[r²SCAN shifted to the HSE06 gap with spin–orbit coupling] AuBiS₂ in P1: static refractive index n(0) = 3.48, electronic contribution to the dielectric constant = 12.1, index of refraction at 589 nm = 4.30, long-wavelength birefringence = 0.133, Δn at 589 nm = 0.532, direct absorption onset at α = 1 μm⁻¹ = 1.05 eV
[r²SCAN shifted to the HSE06 gap] Ra2La2Cu2Ti2O11 in P4/mmm: static refractive index n(0) = 2.27, electronic contribution to the dielectric constant = 5.14, index of refraction at 589 nm = 2.41, long-wavelength birefringence = 0.220, Δn at 589 nm = 0.347, Abbe number (νd) = 9.0
[r²SCAN shifted to the HSE06 gap with spin–orbit coupling] NaAtO₃ in Pnma: static refractive index n(0) = 2.10, electronic contribution to the dielectric constant = 4.42, index of refraction at 589 nm = 2.18, long-wavelength birefringence = 0.227, Δn at 589 nm = 0.262, Abbe number (νd) = 20
[r²SCAN shifted to the HSE06 gap] Ir₂NbScSb₂ in Pmn2₁: static refractive index n(0) = 3.82, electronic contribution to the dielectric constant = 14.6, index of refraction at 589 nm = 4.74, long-wavelength birefringence = 0.016, Δn at 589 nm = 0.012, direct absorption onset at α = 1 μm⁻¹ = 2.05 eV
[r²SCAN+rVV10 shifted to the HSE06 gap] CuAgBr₆ in P1̄: static refractive index n(0) = 2.82, electronic contribution to the dielectric constant = 7.98, index of refraction at 589 nm = 1.89, long-wavelength birefringence = 1.980, Δn at 589 nm = 1.833, direct absorption onset at α = 1 μm⁻¹ = 1.22 eV
[r²SCAN shifted to the HSE06 gap with spin–orbit coupling] PbCaNa₂Cl₆ in R3: static refractive index n(0) = 1.78, electronic contribution to the dielectric constant = 3.16, index of refraction at 589 nm = 1.82, long-wavelength birefringence = 0.018, Δn at 589 nm = 0.019, Abbe number (νd) = 24
[r²SCAN+rVV10 shifted to the HSE06 gap] C21H48N3NaZn in P1: static refractive index n(0) = 1.60, electronic contribution to the dielectric constant = 2.56, index of refraction at 589 nm = 1.62, long-wavelength birefringence = 0.040, Δn at 589 nm = 0.049, Abbe number (νd) = 39
[r²SCAN+rVV10 shifted to the HSE06 gap] HgLi₂Cl₄ in P4̄2m: static refractive index n(0) = 1.76, electronic contribution to the dielectric constant = 3.09, index of refraction at 589 nm = 1.80, long-wavelength birefringence = 0.002, Δn at 589 nm = 0.000, Abbe number (νd) = 25